Simulation summary

Ca6Pd2AuN in P21/c / DFT (r2SCAN) / nearest neighbours (Ca–N): 2.40 Å / nearest neighbours (Ca–Pd): 2.90 Å / nearest neighbours (Ca–Au): 2.92 Å